Simulation summary

transition-state theory on r²SCAN+rVV10 (no better than guessing on published processes) run on clean molybdenum (110) versus OH-terminated amorphous InGaZnO4 (6.9 OH/nm²), initial uptake of MoO2Cl2 with no inhibitor, 10 Pa precursor partial pressure (remark: this method missed its lab check on sticking probabilities; first steps on ideal surfaces, not a film's selectivity; one patch of a glass that a learned potential made; the limits are for a further step that takes 1 s or no time; the slab has a lower form; this approach missed its lab check on selectivity; uptake on InGaZnO4 may be too high; uptake on Mo(110) may be too high) finished: lower bound on the uptake rate on Mo(110) relative to that on InGaZnO4 at 400 °C, as log10 = 0.0, lower bound on the uptake rate on Mo(110) relative to that on InGaZnO4 at 550 °C, as log10 = 0.0, upper limit of log10 of the uptake rate on Mo(110) over that on InGaZnO4 at 400 °C = 1.7, upper limit of log10 of the uptake rate on Mo(110) over that on InGaZnO4 at 550 °C = 4.4